Crystal	Space group	Case	Theory	Remark	Result
gaseous OsI3	-	name: osmium triiodide	binary-encounter-Bethe (BEB) theory on G0W0 levels//ωB97X-D3(BJ)	not checked against measurements	total EI cross section (70 eV) 22.7 Å²; total EI cross section (100 eV) 20.9 Å²; total EI cross section (200 eV) 15.4 Å²; total EI cross section (500 eV) 8.57 Å²; total EI cross section (1000 eV) 5.08 Å²
As on Si's site near the interface of pseudomorphic Si0.75Ge0.25 on Si(001)	-	2.0 Å into the Si from interface 1, at a site bonded to 4 Si, Fermi level at the VBM of Si0.75Ge0.25, against grey As and Si	HISS	one site in one model; not checked against measurements	E^f (q = +1) -0.47 eV
β-Ga2O3	-	O vacancy paired with substitutional Li on the Ga site, Ga site with 4 O neighbours at a mean 1.84 Å and O site with 3 Ga neighbours at a mean 1.91 Å, magnetic moment 1 μ_B at q = +1 and 0 μ_B at q = 0	DD-r2SCAN	-	mass-weighted displacement ΔQ between charge states +1 and 0 2.54 amu^½ Å; maximum displacement of any atom between the q = +1 and q = 0 geometries 0.19 Å
fluorine substituting for oxygen in amorphous gallium zinc oxide with Ga:Zn = 5:1	-	-	HSE06 (relaxed in HSE06)	a learned potential made the glass; not checked against measurements	spread (1σ) of the +1/-1 defect transition level over sites 0.25 eV
3C-SiC	F-43m	Co on C's site, charge +2, 1 unpaired electron, Co relaxed off the site, like an interstitial beside a vacancy, no free-carrier scattering	PBEsol (partly with r2SCAN force constants) + T-matrix and Boltzmann transport	the same calculation in r2SCAN missed its lab check on dopants that give free carriers; the defect's scattering is probably a little low; leaves out scattering by the defect's spin or reorientation; may not be converged in the phonon mesh; from a small supercell, whose images affect the defect strongly; the force constants are rough; sensitive to a small gap between the defect's levels	critical defect density n_c for a 10% loss of lattice thermal conductivity (LTC) at 300 K 1.6e+18 cm^-3; critical defect density n_c for a 50% loss of lattice thermal conductivity (LTC) at 300 K 2.8e+19 cm^-3
DMATMS on bare ZrN(100)	-	intact molecule, surface coverage 0.73 nm^-2	r2SCAN+rVV10	-	shortest bond from adsorbate N to surface Zr 2.62 Å; largest Si-N bond length change upon adsorption 0.059 Å; largest C-N bond length change upon adsorption 0.028 Å
baddeleyite (ZrO2)	-	substitutional N on the O site paired with substitutional Al on the Zr site, charge -1, spin 1/2, on the O site with 3 Zr at a mean 2.09 Å, about C1 symmetry, nucleus: Zr with 6 O at 2.04 to 2.29 Å and 1 N at 2.20 Å, 2.2 Å from the atom with the most spin	r2SCAN on HSE06 geometries	this charge is never the stable one; the isotropic part lacks core polarization; in a test radical the isotropic part was over 25% off the all-electron value	axial hyperfine parameter b of ⁹¹Zr (defined by A∥ = a + 2b) -1.13 MHz
Si2N2O	Cmc21, #36	O-on-N antisite paired with substitutional Al on the Si site, charge-state-specific ground-state geometry	DD-r2SCAN	not checked against measurements	trace of the relaxation volume tensor for q = +1, E_F at the VBM 1.1 Å^3; relaxation volume at charge +1, Fermi level at the bottom of the conduction band 11.2 Å^3
Ruddlesden-Popper Sr5Ti4O13 with 2 La for Sr and 2 Na for Sr in 2 formula units	-	lowest arrangement found, stress-free, space group P1	r2SCAN+rVV10	not checked against measurements; its symmetry isn't settled	effective coordination number (ECoN) of La 10.2; largest lanthanum shift from the ideal position 0.13 Å; average bond length at the Sr sites 2.699 Å; shortest Sr bond length 2.390 Å; effective coordination number (ECoN) of Sr 10.3; largest strontium shift from the ideal position 0.12 Å
θ-Al2O3	-	Al vacancy paired with substitutional N on the O site, charge -1, spin 1/2, on the Al site with 4 O at a mean 1.77 Å and the O site with 3 Al at a mean 1.79 Å, about C1 symmetry, nucleus: Al with 5 O at 1.79 to 2.06 Å, part of the defect, 4.82 Å from the atom with the most spin	HSE06 hybrid DFT	this charge is never the stable one; the isotropic part lacks core polarization	isotropic ²⁷Al HFCC 0.06 MHz; ²⁷Al anisotropic hyperfine constant b (A∥ = a + 2b) 0.15 MHz
N on O's site near the interface of amorphous Al2O3 on amorphous InGaZn4O7	-	6.4 Å into the amorphous InGaZn4O7 from interface 1, at a site bonded to 1 Ga + 1 In + 2 Zn	HSE06 hybrid DFT	one site in one model; a metastable level; includes a wider rearrangement of the stack; not converged with the cell's size; this method missed its lab check; includes rebonding	vertical transition level relative to the a-InGaZn4O7 valence band maximum, q = +2 → +3 -0.10 eV; energy gained by relaxing the defect in charge state +3 from the geometry of charge state +2 1.31 eV; mass-weighted displacement ΔQ between charge states +3 and +2 10.2 amu^½ Å
Si self-diffusion along the Σ5 (001) twist grain boundary in diamond-cubic Si	-	charge 0	HSE06 hybrid DFT	not checked against measurements	Q along [310] (formation + migration) 3.55 eV; Q along [-130] (formation + migration) 3.66 eV
NiSi2	Fm-3m, #225	Cl at a vacancy of Si near Si on Ni's site	r2SCAN meta-GGA	the real crystal may never be dilute in its defects	distance from the Cl defect atom to the nearest Si site of the perfect lattice 0.74 Å
amorphous SiO2 with 1.4 free OH per nm²	-	one impact of a neutral 50 eV Ar atom, incident at 30° from the normal, on a line that passes 1.65 Å from O 0.6 Å below the top and 1.90 Å from Si 1.2 Å below the top, slab at 0 K, depths below the host's highest atom, negative above it	r2SCAN molecular dynamics	one trajectory, not a mean; a learned potential made the glass	E_k(projectile) at t = 0.8 fs 50.02 eV; E_k(projectile) at t = 5 fs 49.91 eV; E_k(projectile) at t = 9.2 fs 49.21 eV; E_k(projectile) at t = 13.5 fs 46.93 eV; E_k(projectile) at t = 17.8 fs 44.55 eV; E_k(projectile) at t = 22.3 fs 44.17 eV
α-quartz GeO2	P3121, #152	substitutional N on the O site paired with substitutional Hf on the Ge site, charge-state-specific ground-state geometry	HSE06 hybrid DFT	the pair may not be bound; the supercell may bias an open shell's anisotropy; its two charges lie on unlike sites or axes; not checked against measurements	ε(0/-1) − E_VBM at ΔV/V = -1.5% (hydrostatic) 3.626 eV; ε(0/-1) − E_VBM at ΔV/V = +1.5% (hydrostatic) 3.619 eV; defect level E(0/-1) − E_v, (001) biaxial strain of -2% 3.604 eV; defect level E(0/-1) − E_v, (001) biaxial strain of +2% 3.607 eV; (0/-1) charge transition level above the VBM at -1% strain under uniaxial stress along [100], most favorable defect orientation 3.623 eV; (0/-1) charge transition level above the VBM at +1% strain under uniaxial stress along [100], most favorable defect orientation 3.616 eV
a shorted capacitor of tetragonal (P4mm) BaTiO3 (001) between V(001) electrodes	-	17 cation planes thick, ending in BaO, bcc V strained to fit the film, started as one domain, polarity named as it started, planes counted from the interface that the polarization points away from	r2SCAN+rVV10	not checked against measurements; the electrode is strained by up to 5.9%; the film split into two opposed domains, so its polarization and field are only means	average Bader charge of the cations in cation plane 1 1.42 e; average Bader charge of the cations in cation plane 2 2.21 e; average Bader charge of the cations in cation plane 3 1.56 e; average Bader charge of the cations in cation plane 4 2.26 e; average Bader charge of the cations in cation plane 5 1.56 e; average Bader charge of the cations in cation plane 6 2.27 e
decomposition of MoO(OH)Br2* into MoO2Br2* and H* over the Mo/Si-terminated (110) facet of MoSi2 in its tetragonal phase	-	-	rev-vdW-DF2	-	d(O–H) at the transition state for the bond being cleaved 1.46 Å; modulus of the imaginary harmonic frequency of the transition structure on a rigid slab 1079 cm-1; net QTAIM charge on the adsorbate in the transition state -1.30 e; ZPE correction to the forward barrier -0.18 eV
the reaction SiH3N(CH3)2* → N(CH3)2* + SiH3* on Si-terminated tetragonal WSi2(112) precovered with 12.9 O per nm²	-	1.24 nm² cell	harmonic transition-state theory on optB88-vdW//rev-vdW-DF2	the same calculation in rev-vdW-DF2 missed its lab check on clean surfaces' barriers; the surface itself rearranges; may include a further rebuilding of the surface; may be too fast, as any rise to the separated fragments isn't counted	lg(k_fwd/s⁻¹) at 200 °C -5.1; lg(k_fwd/s⁻¹) at 300 °C -1.9; lg(k_fwd/s⁻¹) at 400 °C 0.3; log10(s_r) at 300 °C, with s_r the reactive sticking coefficient without blocking by the layer -7.6
bare Mo(110)	-	surface Mo atom (bonded to 10 Mo, and to 2 O of the adsorbate; 0.1 Å above the adsorbate-free surface's top heavy atom) beside reacted SO2 (split into 2 × O (on Mo) and S (on Mo)), coverage 0.89 per nm²	r2SCAN on r2SCAN+rVV10 geometries	other products may be lower	ground-state QTAIM charge of Mo 0.63 e; atoms-in-molecules (AIM) charge on Mo with the core vacancy present and its charge counted 0.19 e
AlN	-	substitutional Na on the Al site, total magnetic moment 1 μB for q = -1 and 0 μB for q = -2	HISS	such values missed their lab check	relaxation energy in charge state -1, from the equilibrium geometry of charge state -2 0.87 eV; Huang–Rhys factor in charge state -1, starting from the geometry of charge state -2 13; energy of the effective phonon mode at charge -1, 1D configuration coordinate for the -1/-2 transition 61 meV; relaxation energy in charge state -2, from the equilibrium geometry of charge state -1 0.93 eV; Huang–Rhys factor in charge state -2, starting from the geometry of charge state -1 13; energy of the effective phonon mode at charge -2, 1D configuration coordinate for the -1/-2 transition 66 meV
H2* dissociation to 2 H* on acac/Ru(10-15) at 2.4 acac/nm²	-	1.69 nm² cell, acac: acetylacetonate	rev-vdW-DF2	this method missed its lab check on clean surfaces' barriers; the clean surface's cell may differ in width	E_TS(covered) − E_TS(clean), both relative to the gas phase 0.06 eV
HfSiO4 (amorphous)	-	reaction Hf-O + H2S → Hf-SH + H-O of one molecule with one Hf-O bond, local geometry of one 2 Å bond selected for an energetically low transition state: target Hf linked to 6 O, outgoing O to 1 Si and 1 Hf at 164° relative to the reacting bond	r2SCAN on r2SCAN+rVV10 geometries	not checked against measurements; a learned potential made the glass; other bonds change too; the search is unsure in glasses with a metal	energy of the pre-reaction complex relative to the gas-phase molecule and the bare glass -0.66 eV
isolated Ti adatom on monolayer WS2 under 1.5% biaxial tensile strain	-	-	r2SCAN+rVV10	this method missed its lab check on barriers	adatom migration barrier for hopping in the most favorable direction 0.457 eV
monoclinic HfO2	P21/c	Lu on Hf's site next to interstitial Li, charge +1, spin 1/2, about C1 symmetry, nucleus: Hf with 7 O at 2.04 to 2.22 Å, 2.14 Å from the atom with the most spin	HSE06 hybrid DFT	the isotropic part lacks core polarization	¹⁷⁷Hf principal hyperfine coupling constant (smallest in magnitude) -17.6 MHz; hafnium-177 hyperfine interaction tensor eigenvalue with the middle absolute value -18.8 MHz; largest-magnitude principal value of the ¹⁷⁷Hf hyperfine tensor -20.4 MHz
gaseous Sc(OMe)3	-	name: trimethoxoscandium	r2SCAN-D4//ωB97X-D3(BJ)	not checked against measurements; this method's vertical and adiabatic electronic energies are in an impossible order, so at least one is poor	vertical ionisation energy (VIE) 8.42 eV; adiabatic ionization energy 8.53 eV
ligand redistribution AlH(CH3)2(g) + SiCl(CH3)3(g) → AlH(CH3)Cl(g) + Si(CH3)4(g)	-	-	ωB97M-V//ωB97X-D3(BJ)	-	Eckart transmission coefficient for the highest-energy transition state at 100 °C 1; Eckart transmission coefficient for the highest-energy transition state at 200 °C 1; Eckart transmission coefficient for the highest-energy transition state at 300 °C 1; Eckart transmission coefficient for the highest-energy transition state at 400 °C 1
hexagonal La2O3	-	substitutional Si on the La site, charge 0, spin 1/2, about Cs symmetry, nucleus: La with 7 O at 2.35 to 2.74 Å, 8.64 Å from the atom with the most spin	DD-PBE0 on HSE06 geometries	hardly checked against measurements for such a metal; this charge is never the stable one; probably depends on the cell's size; the orbital term is left out, and may be large; the isotropic part lacks core polarization	isotropic HFCC for lanthanum-139 12.7 MHz; anisotropic ¹³⁹La hyperfine coupling constant b (A∥ = a + 2b) -0.25 MHz
pristine (0001) facet of β-phase Si3N4	-	C atom (bonded to 3 H and Al, and to Si of the surface) of intact adsorbed AlMe2(OiPr), adsorption density 0.67 nm⁻²	r2SCAN+rVV10	the surface is metastable, as it has a lower form; at best metastable, as a reacted form is lower	shortest C–H bond length 1.09 Å; longest C-H bond distance 1.11 Å; C-Al bond distance 2.25 Å; C(adsorbate)-Si(surface) bond distance 1.90 Å; Δz above the uppermost heavy atom of the adsorbate-free surface 1.4 Å
single Pt atom adsorbed at the B step edge (triangular microfacet) of Au(111)	-	-	transition-state theory on RPBE with r2SCAN+rVV10's prefactor	the same calculation in r2SCAN+rVV10 missed its lab check on barriers; the adatom is metastable, as it's lower once it enters or rearranges the surface; the prefactor is assumed, and may be tenfold off	exchange-mediated step-descent rate per path, 25 °C 8e+08 s⁻¹; exchange-mediated step-descent rate per path, 100 °C 3.7e+09 s⁻¹; exchange-mediated step-descent rate per path, 250 °C 2.1e+10 s⁻¹; exchange-mediated step-descent rate per path, 400 °C 5.5e+10 s⁻¹
reaction Co(Me-amd)2* + H* → Co(Me-amd)* + HMe-amd* on Co/Si-terminated CoSi(100) precovered with 10.2 H per nm²	-	1.56 nm² cell, HMe-amd: N,N'-dimethylacetamidine, Me-amd: N,N'-dimethylacetamidinate	optB88-vdW//rev-vdW-DF2	the same calculation in rev-vdW-DF2 missed its lab check on clean surfaces' barriers; a lower minimum lies just before the saddle; DFT didn't follow the whole path	E_a relative to separately adsorbed reactants 1.44 eV
a-InGaZnO (In:Ga:Zn = 2:1:3)	-	O atom (bonded to 1 In, 1 Ga and 2 Zn; 3.73 Å from the defect) at interstitial H (charge -1; as a hydroxyl; nearest metals In at 2.3 Å, In at 2.5 Å, Zn at 2.5 Å, Zn at 2.6 Å and Zn at 2.7 Å)	r2SCAN meta-GGA	such values missed their lab check; a learned potential made the glass; metals trap two of the electrons, and in HSE06 such forms are almost never as stable as charge +1; the sign means little, as η is near 1	¹⁷O QCC (C_Q) -2.26 MHz; quadrupolar asymmetry parameter η_Q 0.90
silicon on the aluminum site near the interface of a-Al2O3 on a-InGa3Zn2O8	-	1.2 Å into the amorphous Al2O3 from interface 2, at a site bonded to 4 O, Fermi level at the VBM of amorphous InGa3Zn2O8, against Si and fcc Al	HSE06 hybrid DFT	one site in one model; a hybrid's energy for a metal is a doubtful reference; not checked against measurements	E^f (q = +1) -2.74 eV